Calculated properties

hybrid DFT (HSE06) predicts that a Nb_Hf-Mg_Hf pair in baddeleyite-type hafnium dioxide (charge 0, spin 1/2, about C1 symmetry, nucleus: Nb with 7 O at 1.84 to 2.31 Å, part of the defect, 4.24 Å from the atom with the most spin) (remark: this charge is never the stable one) has a spin-up minus spin-down electron count in the atom's Voronoi cell of 0.000 electrons.

hybrid DFT (HSE06) predicts that a V_La-F_O pair in hexagonal lanthanum(III) oxide (charge -3, spin 1/2, on the O site with 4 La at a mean 2.39 Å, about Cs symmetry, nucleus: La with 7 O at 2.33 to 2.70 Å, 3.87 Å from the atom with the most spin, mean of 2 alike) has a spin-up minus spin-down electron count in the atom's Voronoi cell of 0.005 electrons, a Nd↑ − Nd↓ in the atom's PAW sphere of 0.003 electrons and a Nf↑ − Nf↓ in the atom's PAW sphere of 0.002 electrons.

DD-PBE0 on HSE06 geometries predicts that a Ti_Al-S_N pair in wurtzite aluminum nitride [P63mc] (charge +1, spin 1/2, about Cs symmetry, nucleus: Ti with 4 N at 1.91 to 2.38 Å and 1 S at 2.36 Å, part of the defect and with the most spin) has a spin-up minus spin-down electron count in the atom's Voronoi cell of 0.835 electrons.

hybrid DFT (HSE06) predicts that P on Si's site next to a vacancy of Si in 3C-SiC [F-43m] (3C polytype, charge 0, spin 3/2, about Cs symmetry, nucleus: Si with 4 C at 1.84 to 1.90 Å, 3.72 Å from the atom with the most spin, mean of 2 alike) has a spin-up minus spin-down electron count in the atom's Voronoi cell of 0.008 electrons, a s-projected spin magnetization within the atom's PAW sphere of -0.003 electrons, a p-projected spin magnetization within the atom's PAW sphere of -0.007 electrons and a Nd↑ − Nd↓ in the atom's PAW sphere of 0.010 electrons.

r²SCAN on HSE06 geometries predicts that the Hg_Sn defect in cassiterite (stannic oxide) (charge 0, spin 1, about D2h symmetry, nucleus: Hg with 6 O at 2.13 to 2.17 Å, part of the defect and with the most spin) has a spin-up minus spin-down electron count in the atom's Voronoi cell of 0.440 electrons.

hybrid DFT (HSE06) gives a Sr_Zr-C_O pair in monoclinic zirconium oxide [P21/c] (charge -1, spin 1/2, on the O site with 3 Zr at a mean 2.09 Å, about C1 symmetry, nucleus: Zr with 6 O at 2.04 to 2.32 Å and 1 C at 2.27 Å, 2.27 Å from the atom with the most spin) a spin-up minus spin-down electron count in the atom's Voronoi cell of 0.014 electrons, a s-projected spin magnetization within the atom's PAW sphere of -0.001 electrons, a Nd↑ − Nd↓ in the atom's PAW sphere of 0.006 electrons and a Nf↑ − Nf↓ in the atom's PAW sphere of 0.001 electrons.

r²SCAN on HSE06 geometries predicts that the Pt_Ge defect in argutite (germanium oxide) (charge +1, spin 1/2, about D2h symmetry, nucleus: Pt with 6 O at 1.91 to 1.95 Å, part of the defect and with the most spin) has a spin-up minus spin-down electron count in the atom's Voronoi cell of 0.367 electrons.

hybrid DFT (HSE06) predicts that a La_Hf-La_Hf pair in hafnium orthosilicate [I41/amd] (charge 0, spin 1, about C1 symmetry, nucleus: Si with 4 O at 1.59 to 1.65 Å, 1.65 Å from the atom with the most spin) (remark: the defect's images may have set the spin's place) has a spin-up minus spin-down electron count in the atom's Voronoi cell of -0.009 electrons, a s-projected spin magnetization within the atom's PAW sphere of -0.003 electrons and a p-projected spin magnetization within the atom's PAW sphere of -0.007 electrons.

DD-PBE0 on HSE06 geometries gives a Ta_Hf-La_Zr pair in HZO [Pc] (polar orthorhombic phase, Hf and Zr in alternate (001) planes, charge +1, spin 1/2, about C1 symmetry, nucleus: Hf with 7 O at 2.02 to 2.28 Å, 4.02 Å from the atom with the most spin) (remark: a lower, rearranged state exists) a spin-up minus spin-down electron count in the atom's Voronoi cell of 0.008 electrons.

DD-PBE0 on HSE06 geometries predicts that a Mg_Si-Ge_Si pair in beta-silicon nitride (charge -1, spin 1/2, about Cs symmetry, nucleus: Si with 4 N at 1.65 to 1.77 Å, 3.48 Å from the atom with the most spin, mean of 2 alike) has a spin-up minus spin-down electron count in the atom's Voronoi cell of 0.000 electrons.

r²SCAN on HSE06 geometries gives O on P's site next to Si on In's site in zinc-blende InP [F-43m] (charge +1, spin 1/2, about Cs symmetry, nucleus: In with 4 P at 2.55 to 2.58 Å, 4.17 Å from the atom with the most spin, mean of 2 alike) (remark: this charge is never the stable one) a spin-up minus spin-down electron count in the atom's Voronoi cell of 0.008 electrons.

PBEsol on HSE06 geometries gives a V_Ga-O_P pair in cubic gallium(III) phosphide (charge 0, spin 1, about C3v symmetry, nucleus: Ga with 4 P at 2.36 to 2.37 Å, 4.6 Å from the atom with the most spin, mean of 6 alike) a spin-up minus spin-down electron count in the atom's Voronoi cell of 0.000 electrons.

PBEsol on HSE06 geometries predicts that a P_N-As_N pair in wurtzite gallium(III) nitride [P63mc] (charge +1, spin 1/2, about C1 symmetry, nucleus: P with 4 Ga at 2.23 to 2.28 Å, part of the defect, 3.0 Å from the atom with the most spin) has a spin-up minus spin-down electron count in the atom's Voronoi cell of 0.226 electrons.

hybrid DFT (HSE06) predicts that a H_i-Y_Al pair in α-aluminium oxide (charge 0, spin 1/2, about C1 symmetry, nucleus: Y with 6 O at 2.06 to 2.29 Å, part of the defect, 2.78 Å from the atom with the most spin) (remark: this charge is never the stable one) has a spin-up minus spin-down electron count in the atom's Voronoi cell of -0.002 electrons, a p-projected spin magnetization within the atom's PAW sphere of -0.002 electrons, a Nd↑ − Nd↓ in the atom's PAW sphere of -0.003 electrons and a Nf↑ − Nf↓ in the atom's PAW sphere of -0.001 electrons.

PBEsol on HSE06 geometries gives a P_Ge-Bi_Ge pair in germanium-I (at the measured lattice, charge +1, spin 1/2, about Cs symmetry, nucleus: Ge with 4 Ge at 2.44 to 2.45 Å, 8.35 Å from the atom with the most spin, mean of 2 alike) (remark: this charge is never the stable one) a spin-up minus spin-down electron count in the atom's Voronoi cell of 0.017 electrons.

PBEsol on HSE06 geometries predicts that a Si_i-Bi_Si pair in diamond cubic silicon [Fd-3m] (charge 0, spin 1/2, about Cs symmetry, nucleus: Si with 4 Si at 2.35 to 2.43 Å, 3.24 Å from the atom with the most spin, mean of 2 alike) has a spin-up minus spin-down electron count in the atom's Voronoi cell of 0.028 electrons.

DD-PBE0 on HSE06 geometries gives Ni on Si's site in zinc-blende SiGe [F-43m] (an ordered alloy, charge +1, spin 1/2, about C3v symmetry, nucleus: Si with 4 Ge at 2.40 Å, 7.86 Å from the atom with the most spin, mean of 3 alike) (remark: sensitive to the k-mesh) a spin-up minus spin-down electron count in the atom's Voronoi cell of 0.008 electrons.

hybrid DFT (HSE06) predicts that the Ir_Si defect in α-quartz silicon dioxide [P3221] (charge -1, spin 1, about C2 symmetry, nucleus: Ir with 4 O at 1.94 to 1.95 Å, part of the defect and with the most spin) has a spin-up minus spin-down electron count in the atom's Voronoi cell of 1.436 electrons, a s-projected spin magnetization within the atom's PAW sphere of 0.088 electrons, a p-projected spin magnetization within the atom's PAW sphere of 0.018 electrons, a Nd↑ − Nd↓ in the atom's PAW sphere of 1.339 electrons and a Nf↑ − Nf↓ in the atom's PAW sphere of 0.001 electrons.

PBEsol on HSE06 geometries gives a P_Si-P_Si pair in sinoite (disilicon dinitride oxide) (charge -1, spin 1/2, about C1 symmetry, nucleus: Si with 1 O at 1.63 Å and 3 N at 1.71 to 1.74 Å, 2.98 Å from the atom with the most spin) (remark: this charge is never the stable one) a spin-up minus spin-down electron count in the atom's Voronoi cell of 0.015 electrons.

hybrid DFT (HSE06) gives F on O's site next to Hf on Y's site in cubic Y2O3 [Ia-3] (charge -2, spin 1, on the Y site with 6 O at a mean 2.28 Å, about C1 symmetry, nucleus: Y with 6 O at 2.28 to 2.35 Å, 3.75 Å from the atom with the most spin) a spin-up minus spin-down electron count in the atom's Voronoi cell of 0.166 electrons, a s-projected spin magnetization within the atom's PAW sphere of 0.010 electrons, a p-projected spin magnetization within the atom's PAW sphere of 0.020 electrons, a Nd↑ − Nd↓ in the atom's PAW sphere of 0.087 electrons and a Nf↑ − Nf↓ in the atom's PAW sphere of 0.003 electrons.

PBEsol on HSE06 geometries gives Cr on B's site in BN [F-43m] (charge 0, spin 3/2, about C2v symmetry, nucleus: Cr with 4 N at 1.81 to 1.82 Å, part of the defect and with the most spin) a spin-up minus spin-down electron count in the atom's Voronoi cell of 2.479 electrons.

hybrid DFT (HSE06) predicts that a Si_Ga-O_As pair in zinc-blende gallium(III) arsenide [F-43m] (charge +1, spin 1/2, about C1 symmetry, nucleus: Ga with 3 As at 2.40 to 2.42 Å, 4.14 Å from the atom with the most spin) (remark: this charge is never the stable one) has a spin-up minus spin-down electron count in the atom's Voronoi cell of 0.075 electrons, a s-projected spin magnetization within the atom's PAW sphere of 0.003 electrons, a p-projected spin magnetization within the atom's PAW sphere of 0.037 electrons and a Nd↑ − Nd↓ in the atom's PAW sphere of 0.001 electrons.

r²SCAN on HSE06 geometries gives a Hf_Ga-Fe_Ga pair in monoclinic gallia (charge +1, spin 5/2, on the Ga site with 6 O at a mean 2.00 Å and the Ga site with 6 O at a mean 2.00 Å, about C1 symmetry, nucleus: Fe with 6 O at 1.92 to 2.18 Å, part of the defect and with the most spin) a spin-up minus spin-down electron count in the atom's Voronoi cell of 4.193 electrons.

PBEsol on HSE06 geometries gives Mn on Ti's site in rutile TiO2 [P42/mnm] (charge 0, spin 3/2, about D2h symmetry, nucleus: Ti with 6 O at 1.93 to 1.99 Å, 2.93 Å from the atom with the most spin, mean of 2 alike) a spin-up minus spin-down electron count in the atom's Voronoi cell of 0.010 electrons.